Calculated properties

Compound; Space group; Case; Method; Result
GaInGe2Te; I-4m2; -; G₀W₀@HSE06 with spin-orbit coupling; "signed inversion gap at the G0W0 level (negative when bands are inverted) 0.46 eV; classification margin from one-shot GW 0.46 eV; persistent inversion energy in the single-shot GW approximation 0.46 eV"
ZrSr3Se5; C2/m; -; r2SCAN; "mass density 4.32 g/cm^3; energy relative to competing phases 29 meV per atom; cohesion energy 4.72 eV/atom"
ThY3H6; R-3m; -; r²SCANh; first-step weight loss due to H2 release 1.20 %
Fe2YGeSi; I4mm; -; r2SCAN; "max. atomic moment 2.67 μ_B; net magnetization 0.74 T; unsigned degree of spin polarisation at EF 11 %; magnetic energy difference ΔE = E_other − EFM (lowest-energy other order) 37 meV per magnetic atom"
Fe9Co4; I4/m; -; r2SCAN; "mass density 8.19 g/cm^3; energy relative to competing phases 1 meV per atom; cohesion energy 4.84 eV/atom; DOS at EF 0.35 per eV per atom"
CsFeO4; I4_1/a; -; r²SCAN+U; calculated electronic band gap 2.46 eV
ErHfZnSi2; P4/mbm; -; r2SCAN; heat of formation -0.66 eV/atom
GeMoO5; P4/n; no spin; r²SCAN+rVV10; calculated minimum direct band gap 2.76 eV